Computed values

Within DFT (PBEsol), LaRhSi3 (Fmm2) is found to have a volume of 17.6 Å³/atom.
ordered CoNiAs0.5P0.5 (Imma) was studied in MACE-MPA-0 (machine-learned potential), where its volume equals 11.9 Å³/atom.
Na2PdO2 (Cmc21) was studied in DFT (PBEsol), where its volume equals 13.0 Å³/atom.
SrLa2S2F4 (I4/mmm) was studied in HISS+SOC, where its volume equals 18.0 Å³/atom.